First-principles data

When the rhombohedral SrHf4As6O24 (0001) surface in R-3, rhombohedral (outermost layer Hf, subsurface 3 O) is calculated with r2SCAN, the displacement of surface hafnium atoms away from the middle of the slab is -0.61 Å.
When a configurationally random alloy of (Cr0.75Nb0.25)2GaC in P63/mmc, hexagonal is calculated with r2SCAN, the enthalpy of formation is -0.2 eV atom⁻¹.
We ran r²SCAN+U on the monoclinic Ni2Ge3O8 (0 0 1) surface in C2/m, monoclinic (outermost layer a half-occupied layer of Ge, subsurface O) and found that its local moment on the nickel atoms nearest the surface is 1.67 μB.
When the (0 0 1) face of monoclinic Y3In5S12 (yttrium indium sulfide) in P21/m, monoclinic (outermost layer S, subsurface InS, from the bulk band edges) is calculated with HSE06, the electron affinity (EA) is 4.6 eV.